With r2SCAN, we obtain for PtRh3La2Si4 [P-4m2] a free-carrier plasma energy without interband screening of 3.90 eV, an unscreened plasma energy (minimum over polarisation directions) of 1.95 eV, a first (lowest) plasmon energy of 16.10 eV, a plasmonic quality factor −ε1/ε2 at 633 nm of 0.15, an opaque-surface solar absorptance α_sol of 43 % and a visible light transmittance of a 10 nm film of 37 %.